Calculated properties

aluminium phosphide (F-43m, no. 216), substitutional Zn on the Al site at the Al-core 30° Shockley partial, Burgers vector 1/6⟨112⟩, line along ⟨110⟩, glide plane (111), core structure: glide set, with its core atoms paired along the line, one defect per 15.5 Å of line | HSE06 on r2SCAN geometries (remark: the same calculation in r2SCAN missed its lab check in Si; includes the potential of a charged line, which depends on the cell) | dislocation binding energy for a Fermi level 1.21 eV above the valence band maximum, positive if attractive 1.32 eV | dislocation binding energy for a Fermi level 2.28 eV above the valence band maximum, positive if attractive -0.02 eV
H diffusion along the Σ7 (321)[-111] symmetric tilt grain boundary in bcc Mo | r2SCAN (remark: this method missed its lab check) | activation energy for migration of interstitial H along [-111] 0.18 eV | activation energy for migration of interstitial H along [1-45] 1.00 eV
TaBr adsorbate on the aluminum-terminated (110) face of Al3Ta already covered by 6.5 additional aluminum atoms per square nanometer, slab cell with a surface area of 1.4 nm² | rev-vdW-DF2 | nearest-neighbour Ta_ads–Al_surf distance 2.70 angstrom | shortest bond between an Ta atom of the adsorbate and an Ta atom of the surface 2.73 angstrom | r(Ta–Br) within the adsorbate 2.47 angstrom
(101) surface of α-cristobalite SiO2 with 4.9 Q³ silanols per nm², reaction O-Pd(acac)* + H2 → O-PdH* + Hacac (co-reactant's ligand exchange; following O-H* + Pd(acac)2 → O-Pd(acac)* + Hacac; the grafted Pd is bonded to one O and one OH of the surface), A_cell = 1.63 nm² | r2SCAN+rVV10 | newly formed Pd–H bond distance in the final state 1.50 angstrom
bixbyite indium sesquioxide (Ia-3, no. 206), In-site Ir, charge +1, spin 1/2, on the In site with 6 O at a mean 2.18 Å, about Ci symmetry, nucleus: In with 6 O at 2.13 to 2.26 Å, 3.35 Å from the atom with the most spin, mean of 2 alike | HSE06 (remark: the isotropic part lacks core polarization) | ¹¹⁵In isotropic hyperfine constant -19.6 MHz | ¹¹⁵In dipolar hyperfine coupling T (A∥ = A_iso + 2T) 0.32 MHz
otherwise H-covered Ge(001)-2×1, reaction BCl2* + H* → BCl* + HCl(g) (elimination from an adsorbed fragment; the group's Cl leaves with the other site's H, and its B atom bonds to that site) at the two atoms of one dimer (Ge-BCl2 and Ge-H), 2.56 nm² cell | ωB97M-V//r2SCAN+rVV10 (remark: not checked against measurements; other bonds change too) | ΔE_rxn (separated products) 2.68 eV | reaction energy, final state = products on the surface before desorption 2.45 eV | E_des of the gaseous product 0.22 eV
scandium trialuminide (Pm-3m, no. 221), isolated 1.3 nm thick (110) slab, thickness 9 atomic layers, two Al-terminated surfaces, plus an ordered top-side O adlayer, areal density 4.2 at./nm², T = 300 K, I ∥ [001], resolved by atomic-sphere weights | r2SCAN | fraction of the ballistic conductance carried by layer 6 from the top (Al/Sc) 17.2 % | fraction of the ballistic conductance carried by layer 7 from the top (Al) 4.5 % | fraction of the ballistic conductance carried by layer 8 from the top (Al/Sc) 20.1 % | fraction of the ballistic conductance carried by layer 9 from the top (Al) 7.1 %
wurtzite gallium(III) nitride (P6_3mc, no. 186), Ga-site Mn complexed with N-site P, charge +2, spin 1, about C3v symmetry, nucleus: P with 1 Mn at 2.16 Å and 3 Ga at 2.27 Å, part of the defect, 2.16 Å from the atom with the most spin | PBEsol on HSE06 geometries (remark: the isotropic part lacks core polarization; in a test radical the isotropic part was over 25% off the all-electron value) | A_iso(³¹P) -27.4 MHz | ³¹P dipolar HFC A_dip (A∥ = A_iso + 2A_dip) -14.1 MHz
a-Si3N4 with 4.3 NH2/nm² and 4.3 NH/nm², etch step (*N)2(*NH)Si(NH2) + HF(g) → (*N)(*NH)SiF(NH2) + *NH (HF breaking the Si-N back bond (to *N)), scission of the 1.85 Å bond at the Si with starting Si-N bonds of 1.71, 1.71, 1.81 and 1.85 Å, in-plane cell area 1.16 nm² | HSE06-D3(BJ)//r2SCAN+rVV10 (remark: its edge-sharing tetrahedra may be unusually reactive; one patch of a glass that a learned potential made; one site of one small amorphous model; the surface is metastable, as it has a lower form) | calculated electronic gap of the thin slab model with surface-bound products, counting surface states 4.44 eV
gaseous SiH2(SH), name: dihydrido(sulfanyl)silicon | binary-encounter-Bethe (BEB) theory on Hartree-Fock orbitals with an ωB97M-V threshold (remark: this method missed its lab check) | peak electron-impact TICS 8.32 Å²
a Si dangling bond (backed by two Si and one O) near the interface of Al2O3 on Si(001), 0.6 Å into the Si from interface 2, the lower (001) face of Si against Al2O3, total charge 0, reaction: Si• + HF → Si-F + H | HSE06 (remark: one path at one site in one model; the released atom ends up bonded, not free; an end point may not be fully relaxed; the path dips below its start; not checked against measurements) | reaction energy ΔE_r (E_FS − E_IS) -0.70 eV
freestanding (010)-oriented brookite (Pbca) TiO2 film 6 cation layers thick, indexed in a 9.2 × 5.4 × 5.1 Å basis, double-sided H2O adsorption, 2 per side per 47 Å² cell | one-shot HSE06 on r2SCAN+rVV10 orbitals and geometries (remark: not checked against measurements; sensitive to the arrangement of H) | change in ionization potential relative to the bare film (from the bulk VBM, averaged over both surfaces) -0.32 eV